Computed values

| compound | case | functional | remark | isotropic ⁷³Ge hyperfine coupling a [MHz] | axial ⁷³Ge hyperfine coupling b (A∥ = a + 2b) [MHz] |
|---|---|---|---|---|---|
| Ge (germanium) | sulfur-indium pair (S_Ge–In_Ge), at the measured lattice, charge 0, spin 1/2, about C3v symmetry, nucleus: Ge with 4 Ge at 2.45 to 2.46 Å, 2.45 Å from the atom with the most spin, mean of 6 alike | PBEsol on HSE06 geometries | the cell is far too small for this state; sensitive to the k-mesh; the isotropic part lacks core polarization | -7.54 | -0.31 |